First-principles data

With r²SCAN, we obtain for Sr2Au7Zn [No. 115] a ρλ product along the least favorable axis of 20.2 ×10⁻¹⁶ Ω m².
With r²SCAN+rVV10, we obtain for La4PTeS2 [P2/m] a ρλ product along the least favorable axis of 35.3 ×10⁻¹⁶ Ω m².
With r²SCAN, we obtain for ScVP [No. 129] a ρλ product along the least favorable axis of 26.8 ×10⁻¹⁶ Ω m².
Calculations on Nb2RhGa3 [No. 194] with r²SCAN yield a ρλ product along the least favorable axis of 23.0 ×10⁻¹⁶ Ω m².